Computed values

Calculations on the reaction S-S + NH3 → S-NH2 + H-S of one molecule with one S-S bond in GeS2 glass (at one 2.05 Å bond picked for a low transition state and for a low product, with the attacked S bonded to 1 S and 1 Ge, and the leaving S to 1 S and 1 Ge at an angle of 104° to the bond) with PBE0-D3(BJ) on r²SCAN+rVV10 geometries (remark: not checked against measurements; a learned potential made the glass; other bonds change too) yield an encounter complex energy relative to the infinitely separated molecule and glass of -1.64 eV.
Calculations on the reaction Ta-O + CH3OH → Ta-OCH3 + H-O of one molecule with one Ta-O bond in Ta2O5 glass (for one representative 2.11 Å Ta–O bond, attacked Ta coordinated by 6 O, leaving O by 3 Ta, at 104° and 127° to the breaking bond) with r²SCAN+rVV10 (remark: not checked against measurements; a learned potential made the glass; other bonds change too; the search is unsure in glasses with a metal; includes a lasting rearrangement of the glass) yield an encounter complex energy relative to the infinitely separated molecule and glass of 1.30 eV.
Calculations on the reaction Si-O + H2S → Si-SH + H-O of one molecule with one Si-O bond in H-containing amorphous SiOCN (11 at.% H, simulated as Si40O40N18C10H14) (single typical site: bond length 1.62 Å, Si under attack with 3 O and 1 N neighbors, departing O with 2 Si neighbors and a bond angle of 120°) with r²SCAN+rVV10 (remark: not checked against measurements; the glass is a bond-switching model) yield an encounter complex energy relative to the infinitely separated molecule and glass of -0.43 eV.
Calculations on the reaction As-As + H2 → As-H + H-As of one molecule with one As-As bond in As2Se3 glass (typical homopolar bond of 2.54 Å, target As with 2 Se and 1 As neighbours, departing As with 2 Se and 1 As making 86° and 96° with the bond) with r²SCAN+rVV10 (remark: not checked against measurements; a learned potential made the glass) yield an encounter complex energy relative to the infinitely separated molecule and glass of 0.16 eV.